r2SCAN gives a neutral vacancy on the O sublattice (V_{O}) (next to 3 In and 2 Sc) in GaIn2ScO6 (#8) (30 atoms/cell) a mean outward shift of the defect site's first shell of neighbours of -0.045 Å and a largest shift of a host atom of 0.308 Å.